{"formula": "amorphous In-Zn oxide (In:Zn = 1:1)", "case": "12 O atoms (those within 4 Å of the defect) at an O vacancy (charge 0; the missing O was bonded to 4 In; nearest metals In at 1.7 Å, In at 2.2 Å, In at 2.3 Å, In at 2.6 Å and Zn at 3.1 Å)", "xc": "DFT-r2SCAN", "remark": "not checked against measurements; a learned potential made the glass; includes a lasting rearrangement of the glass", "average O 1s XPS binding-energy shift (initial-state approximation, referenced to the same atoms without the defect) [eV]": -0.12}
{"formula": "reduced-density amorphous InGaZnO₄ (ρ = 5.24 g cm⁻³)", "case": "12 non-hydroxyl O atoms (those within 4 Å of the defect) at interstitial H (charge +1; as a hydroxyl; nearest metals In at 2.8 Å, Zn at 2.9 Å, In at 3.0 Å, Zn at 3.0 Å and In at 3.1 Å)", "xc": "DFT-r2SCAN", "remark": "not checked against measurements; a learned potential made the glass; includes a lasting rearrangement of the glass; without the cell's charged background, about 0.2 eV higher per unit of positive charge", "average O 1s XPS binding-energy shift (initial-state approximation, referenced to the same atoms without the defect) [eV]": 0.00}
{"formula": "amorphous 1:1:4 indium-gallium-zinc oxide", "case": "14 O atoms (those within 4 Å of the defect) at an O vacancy holding one H (charge +1; as H on metal; the missing O was bonded to 4 Zn; nearest metals Zn at 1.9 Å, Zn at 2.1 Å, Zn at 2.4 Å, Zn at 2.8 Å and Zn at 2.9 Å)", "xc": "DFT-r2SCAN", "remark": "not checked against measurements; a learned potential made the glass; without the cell's charged background, about 0.2 eV higher per unit of positive charge", "average O 1s XPS binding-energy shift (initial-state approximation, referenced to the same atoms without the defect) [eV]": 0.06}
{"formula": "Mo(110)/monoclinic HfO₂(010)/Mo(110) with an excess of 5.6 O atoms nm⁻²", "case": "model's 48 O atoms bonded to four Hf in the monoclinic HfO2(010) in a stack", "xc": "PBEsol on r2SCAN geometries", "remark": "atoms' shifts narrowly missed their lab check; one small model of the interface; the shift's zero is unsure by a few tenths of an eV", "site-averaged O 1s core-level binding-energy shift (initial-state approximation, referenced to the mean for monoclinic HfO₂(010) sites 3 to 5.5 Å from the metal) [eV]": 0.24, "lowest O 1s binding-energy shift in the initial-state approximation, with respect to the average for atoms 3–5.5 Å from the metal in monoclinic HfO₂(010) [eV]": 0.03, "max ΔBE_initial(O 1s) vs. the m-HfO₂(010) average at 3–5.5 Å from the metal [eV]": 0.55}
{"formula": "amorphous 2:1:3 indium-gallium-zinc oxide", "case": "12 O atoms (those within 4 Å of the defect) at interstitial H (charge -1; as H on metal; nearest metals Ga at 1.7 Å, Zn at 2.0 Å, Zn at 2.4 Å, Zn at 2.8 Å and Zn at 3.2 Å)", "xc": "DFT-r2SCAN", "remark": "not checked against measurements; a learned potential made the glass; usually not the lowest form at this charge; without the cell's charged background, about 0.2 eV higher per unit of positive charge", "average O 1s XPS binding-energy shift (initial-state approximation, referenced to the same atoms without the defect) [eV]": -0.11}
{"formula": "amorphous 2:1:2 indium-gallium-zinc oxide", "case": "13 non-hydroxyl O atoms (those within 4 Å of the defect) at interstitial H (charge -1; as a hydroxyl; nearest metals Zn at 2.3 Å, Zn at 2.4 Å, In at 2.5 Å, In at 2.7 Å and In at 3.3 Å)", "xc": "DFT-r2SCAN", "remark": "not checked against measurements; a learned potential made the glass; metals trap two of the electrons, and in HSE06 such forms are almost never as stable as charge +1; includes a lasting rearrangement of the glass; without the cell's charged background, about 0.2 eV higher per unit of positive charge", "average O 1s XPS binding-energy shift (initial-state approximation, referenced to the same atoms without the defect) [eV]": -0.08}
{"formula": "amorphous Ga-Zn oxide (Ga:Zn = 5:1)", "case": "12 O atoms (those within 4 Å of the defect) at interstitial H (charge -1; as H on metal; nearest metals Zn at 1.7 Å, Ga at 1.7 Å, Zn at 3.1 Å, Ga at 3.2 Å and Zn at 3.2 Å)", "xc": "DFT-r2SCAN", "remark": "not checked against measurements; a learned potential made the glass; usually not the lowest form at this charge; includes a lasting rearrangement of the glass; without the cell's charged background, about 0.2 eV higher per unit of positive charge", "average O 1s XPS binding-energy shift (initial-state approximation, referenced to the same atoms without the defect) [eV]": -0.19}
{"formula": "amorphous 1:4:1 indium-gallium-zinc oxide", "case": "14 O atoms (those within 4 Å of the defect) at an O vacancy (charge +2; the missing O was bonded to 1 In and 2 Ga; nearest metals Ga at 2.4 Å, In at 2.5 Å, Ga at 2.9 Å, Ga at 2.9 Å and Ga at 3.3 Å)", "xc": "DFT-r2SCAN", "remark": "not checked against measurements; a learned potential made the glass; without the cell's charged background, about 0.2 eV higher per unit of positive charge", "average O 1s XPS binding-energy shift (initial-state approximation, referenced to the same atoms without the defect) [eV]": 0.36}
{"formula": "amorphous ternary oxide containing indium and zinc in a mole ratio of 2 to 1", "case": "12 non-hydroxyl O atoms (those within 4 Å of the defect) at interstitial H (charge -1; as a hydroxyl; nearest metals Zn at 2.6 Å, In at 2.7 Å, In at 2.8 Å, Zn at 2.9 Å and In at 3.1 Å)", "xc": "DFT-r2SCAN", "remark": "not checked against measurements; a learned potential made the glass; it may ionize in a larger cell; metals trap two of the electrons, and in HSE06 such forms are almost never as stable as charge +1; without the cell's charged background, about 0.2 eV higher per unit of positive charge", "average O 1s XPS binding-energy shift (initial-state approximation, referenced to the same atoms without the defect) [eV]": -0.13}
{"formula": "amorphous 3:2:1 indium-gallium-zinc oxide", "case": "12 O atoms (those within 4 Å of the defect) at interstitial H (charge -1; as H on metal; nearest metals Ga at 1.6 Å, In at 2.5 Å, In at 2.7 Å, Ga at 3.2 Å and Ga at 3.3 Å)", "xc": "DFT-r2SCAN", "remark": "not checked against measurements; a learned potential made the glass; usually not the lowest form at this charge; includes a lasting rearrangement of the glass; without the cell's charged background, about 0.2 eV higher per unit of positive charge", "average O 1s XPS binding-energy shift (initial-state approximation, referenced to the same atoms without the defect) [eV]": 0.00}
{"formula": "amorphous In-Zn oxide (In:Zn = 1:3)", "case": "11 O atoms (those within 4 Å of the defect) at interstitial H (charge -1; as H on metal; nearest metals Zn at 1.8 Å, Zn at 1.9 Å, In at 2.1 Å, Zn at 2.9 Å and Zn at 3.0 Å)", "xc": "DFT-r2SCAN", "remark": "not checked against measurements; a learned potential made the glass; usually not the lowest form at this charge; without the cell's charged background, about 0.2 eV higher per unit of positive charge", "average O 1s XPS binding-energy shift (initial-state approximation, referenced to the same atoms without the defect) [eV]": -0.14}
{"formula": "amorphous In-Ga-Zn oxide (In:Ga:Zn = 1:1:2)", "case": "14 O atoms (those within 4 Å of the defect) at an O vacancy holding one H (charge +1; as H on metal; the missing O was bonded to 1 In and 2 Zn; nearest metals Zn at 1.8 Å, In at 2.0 Å, Zn at 2.8 Å, Zn at 2.9 Å and Zn at 3.0 Å)", "xc": "DFT-r2SCAN", "remark": "not checked against measurements; a learned potential made the glass; without the cell's charged background, about 0.2 eV higher per unit of positive charge", "average O 1s XPS binding-energy shift (initial-state approximation, referenced to the same atoms without the defect) [eV]": -0.01}
{"formula": "amorphous ternary oxide containing indium and gallium in a mole ratio of 1 to 1", "case": "10 O atoms (those within 4 Å of the defect) at an O vacancy holding one H (charge -1; as H on metal; the missing O was bonded to 1 In and 2 Ga; nearest metals Ga at 1.9 Å, Ga at 2.1 Å, In at 2.2 Å, In at 3.5 Å and Ga at 3.7 Å)", "xc": "DFT-r2SCAN", "remark": "not checked against measurements; a learned potential made the glass; metals trap two of the electrons, and in HSE06 such forms are almost never as stable as charge +1; without the cell's charged background, about 0.2 eV higher per unit of positive charge", "average O 1s XPS binding-energy shift (initial-state approximation, referenced to the same atoms without the defect) [eV]": -0.16}
{"formula": "amorphous 1:3:2 indium-gallium-zinc oxide", "case": "96 O atoms, melt-quench model no. 2, without defects", "xc": "DFT-r2SCAN", "remark": "not checked against measurements; a learned potential made the glass", "average initial-state O 1s binding energy shift of the 10 atoms bonded to 1 In and 2 Ga, relative to the average over all O atoms [eV]": 0.06, "initial-state ⟨ΔE_B⟩ for O 1s (5 sites coordinated by 1 In, 2 Ga and 1 Zn, relative to ⟨E_B⟩ of all O sites) [eV]": 0.24, "initial-state ⟨ΔE_B⟩ for O 1s (12 sites coordinated by 1 In, 1 Ga and 1 Zn, relative to ⟨E_B⟩ of all O sites) [eV]": -0.24, "initial-state ⟨ΔE_B⟩ for O 1s (7 sites coordinated by 1 In, 1 Ga and 2 Zn, relative to ⟨E_B⟩ of all O sites) [eV]": 0.08}
{"formula": "TaN(001)–amorphous HfO₂–TaN(001) junction with O added at an areal density of 4.8 nm⁻²", "case": "model's 6 O atoms bonded to two Ta and one Hf in the amorphous HfO2 in a stack", "xc": "PBEsol on r2SCAN geometries", "remark": "atoms' shifts narrowly missed their lab check; one small model of the interface; the stack has a lower, rebuilt form; the shift's zero is unsure by a few tenths of an eV", "mean O 1s binding energy shift in the initial-state approximation, relative to the average binding energy in amorphous HfO₂ at 3–5.5 Å from the metal [eV]": 0.15, "O 1s ΔBE (initial state, min) vs. the a-HfO₂ average at 3–5.5 Å from the metal [eV]": -0.05, "O 1s ΔBE (initial state, max) vs. the a-HfO₂ average at 3–5.5 Å from the metal [eV]": 0.28}
{"formula": "amorphous In-Ga oxide (In:Ga = 3:1)", "case": "12 O atoms (those within 4 Å of the defect) at an O vacancy holding one H (charge +1; as H on metal; the missing O was bonded to 3 In; nearest metals In at 2.0 Å, In at 2.1 Å, In at 2.2 Å, In at 3.7 Å and In at 3.7 Å)", "xc": "DFT-r2SCAN", "remark": "not checked against measurements; a learned potential made the glass; without the cell's charged background, about 0.2 eV higher per unit of positive charge", "average O 1s XPS binding-energy shift (initial-state approximation, referenced to the same atoms without the defect) [eV]": 0.21}
{"formula": "bilayer model 2 of a-SiO₂ on top of a-InGaZnO₄", "case": "model's 3 O atoms bonded to two Zn and one In in the amorphous InGaZnO4 in a stack", "xc": "PBEsol on HSE06 geometries", "remark": "atoms' shifts narrowly missed their lab check; one small model of the interface", "average initial-state binding-energy shift ΔE_B of the O 1s level from its mean in the interior of the amorphous InGaZnO₄ [eV]": -0.24, "minimum initial-state O 1s core-level shift relative to the mean line inside the amorphous InGaZnO₄ [eV]": -0.55, "max. initial-state O 1s BE shift (vs. mean BE inside the a-InGaZnO₄) [eV]": 0.21}
{"formula": "amorphous Ga2O3", "case": "12 O atoms (those within 4 Å of the defect) at an O vacancy (charge +2; the missing O was bonded to 4 Ga; nearest metals Ga at 1.9 Å, Ga at 2.1 Å, Ga at 2.4 Å, Ga at 2.6 Å and Ga at 3.1 Å)", "xc": "DFT-r2SCAN", "remark": "not checked against measurements; a learned potential made the glass; without the cell's charged background, about 0.2 eV higher per unit of positive charge", "average O 1s XPS binding-energy shift (initial-state approximation, referenced to the same atoms without the defect) [eV]": 0.35}
{"formula": "amorphous 4:2:3 indium-gallium-zinc oxide", "case": "13 O atoms (those within 4 Å of the defect) at an O vacancy holding one H (charge -1; as H on metal; the missing O was bonded to 3 In; nearest metals In at 1.7 Å, In at 2.1 Å, In at 2.3 Å, Ga at 3.0 Å and Zn at 3.1 Å)", "xc": "DFT-r2SCAN", "remark": "not checked against measurements; a learned potential made the glass; it may ionize in a larger cell; metals trap two of the electrons, and in HSE06 such forms are almost never as stable as charge +1; without the cell's charged background, about 0.2 eV higher per unit of positive charge", "average O 1s XPS binding-energy shift (initial-state approximation, referenced to the same atoms without the defect) [eV]": 0.01}
{"formula": "HfO2/nitrided SiO2 on Si(001)", "case": "model's 5 O atoms bonded to two Hf in the amorphous HfO2 in a stack", "xc": "PBEsol on HSE06 geometries", "remark": "atoms' shifts narrowly missed their lab check; one small model of the interface; includes this model's interface dipole", "avg. initial-state O 1s CLS w.r.t. the average BE within a-SiO₂ on the upper channel face [eV]": -0.64, "minimum initial-state O 1s core-level shift relative to the mean binding energy inside the amorphous SiO₂ on the top surface of the channel [eV]": -0.87, "highest O 1s binding-energy shift in the initial-state approximation, referenced to the average inside the amorphous SiO₂ on top of the channel [eV]": -0.43}
{"formula": "amorphous 3:1:1 indium-gallium-zinc oxide", "case": "98 O atoms, melt-quench model no. 1, without defects", "xc": "DFT-r2SCAN", "remark": "not checked against measurements; a learned potential made the glass", "average initial-state O 1s binding energy shift of the 3 atoms bonded to 1 In and 3 Zn, relative to the average over all O atoms [eV]": 0.01}
{"formula": "W(001)/orthorhombic Hf₀.₅Zr₀.₅O₂/W(001) stack", "case": "model's 52 O atoms bonded to two Hf and two Zr in the orthorhombic Hf0.5Zr0.5O2 in a stack", "xc": "PBEsol on r2SCAN geometries", "remark": "atoms' shifts narrowly missed their lab check; one small model of the interface; the shift's zero is unsure by a few tenths of an eV", "mean initial-state O 1s binding-energy shift (relative to the mean line 3 to 5.5 Å from the metal in the orthorhombic Hf0.5Zr0.5O2) [eV]": 0.16, "lowest initial-state O 1s binding-energy shift (relative to the mean line 3 to 5.5 Å from the metal in the orthorhombic Hf0.5Zr0.5O2) [eV]": -0.24, "highest initial-state O 1s binding-energy shift (relative to the mean line 3 to 5.5 Å from the metal in the orthorhombic Hf0.5Zr0.5O2) [eV]": 0.76}
{"formula": "amorphous 2:1:1 indium-gallium-zinc oxide", "case": "15 O atoms (those within 4 Å of the defect) at an O vacancy holding one H (charge -1; as H on metal; the missing O was bonded to 2 In and 1 Ga; nearest metals In at 1.9 Å, Ga at 2.1 Å, In at 2.3 Å, Zn at 2.7 Å and Zn at 3.2 Å)", "xc": "DFT-r2SCAN", "remark": "not checked against measurements; a learned potential made the glass; it may ionize in a larger cell; metals trap two of the electrons, and in HSE06 such forms are almost never as stable as charge +1; without the cell's charged background, about 0.2 eV higher per unit of positive charge", "average O 1s XPS binding-energy shift (initial-state approximation, referenced to the same atoms without the defect) [eV]": -0.08}
{"formula": "amorphous 2:2:1 indium-gallium-zinc oxide", "case": "98 O atoms, melt-quench model no. 4, without defects", "xc": "DFT-r2SCAN", "remark": "not checked against measurements; a learned potential made the glass", "initial-state ⟨ΔE_B⟩ for O 1s (9 sites coordinated by 1 In, 1 Ga and 2 Zn, relative to ⟨E_B⟩ of all O sites) [eV]": 0.12}